Calculated properties

DFT-PBEsol run on orthorhombic Nb5Pd [Cmmm], -1% equibiaxial strain in (010) (remark: without LO-TO splitting) finished: top optical phonon = 250 cm-1
PET-OMat-S (machine-learned potential) run on tetragonal BaIn2Sb [P4mm] (remark: without LO-TO splitting) finished: top optical phonon = 114 cm-1
DFT (r2SCAN) run on cubic ordered Hf0.5Ti0.5Ru [Fm-3m], (001) biaxial strain, ε_∥ = +2.4%, ε_⊥ = 0 (remark: doubtful) finished: mean Fermi velocity = 4.671 10⁵ m/s
DFT-PBEsol run on tetragonal CuSc3N2S2 [P-4m2] finished: calculated smallest direct gap = 1.626 eV